DFT results

We ran r²SCAN+rVV10 on tetragonal CsPd4Si4 [I4/m, tetragonal] and found that its width of the clear window above the lowest plasmon is 0.00 eV, its width of the hyperbolic range of photon energy is 0.00 eV, its chroma C* is 2, its lightness L* is 75, its redness a* is -2 and its yellowness b* is -1. We ran r²SCAN, on the structure from HSE06 on monoclinic Li2TiO3 (lithium metatitanate) [C2/m, monoclinic] and found that its electronic permittivity in r2SCAN is 4.33.